{"compound": "OH-terminated α-cristobalite SiO2(101) with 4.9 single Si-OH groups per nm²", "system": "band of the Zr-O stretch of OH bonded to Zr (the higher in wavenumber of 2 such; one mode per cell) at the reacting site before the step Zr-O-H* + Hf(NMe2)4 → Zr-O-Hf(NMe2)3* + HNMe2 (earlier: ZrCl4 binds at O-H and loses Cl as HCl, then H2O replaces the grafted group's Cl with OH, releasing HCl (three times)), 1.6 nm² surface cell", "method": "PBEsol", "average interatomic distance in the bonds that stretch [Å]": 1.913}